formula; space group; system; theory; remark; phonon thermal conductivity degradation (T = 300 K) [%]; increase in inverse thermal conductivity at 300 K [m K/kW]
4H-silicon carbide; P6_3mc; Te(C), 4H, C(k) site, neutral charge state, defect concentration 1×10²⁰ cm⁻³, directionally averaged; r²SCAN + T-matrix and Boltzmann transport; this method missed its lab check; 68; 5.0